Simulation summary

When Ag2S [Cmcm] (started as P21/c) is calculated with r²SCAN, the crystal density is 6.711 g/cm^3, the nearest-neighbor distance averaged over all atoms is 2.443 Å, the lattice constant a is 4.744 Å, the b-axis lattice constant is 6.991 Å, the c lattice constant is 7.396 Å and the shortest Ag–X distance (X any atom) is 2.414 Å. In experiments on Ag2S (P21/c), the density is 7.32 g/cm³ (293 K).

When As1 Cd2 Cl1 [R3m, no. 160] is calculated with PET-OMat-S+D3(BJ) (machine-learned potential) (remark: doubtful: the cell is unstable against strain in DFT), the C11 is 65.02 GPa, the C12 is 43.24 GPa, the C13 is 14.06 GPa, the C33 is 29.67 GPa and the C44 is -2.03 GPa.